Simulation summary

Task: estimate the DFT-r2SCAN result for GeTi₃O₈ (space group C2/m).
Answer: me* 0.84 m_0

Q: What does DFT (LDA) give for Mo2Se3Te (space group P3m1)?
A: The me* is 0.49 m_0.

Q: What does DFT (LDA) give for Sb₂SSeTe (space group R3m) ((0001) in-plane biaxial strain of +1.5%, no out-of-plane cell relaxation)?
A: The me* is 0.32 m_0.

Q: What does DFT-r2SCAN give for TiCaO₂S (space group P4/mmm)?
A: The me* is 0.48 m_0.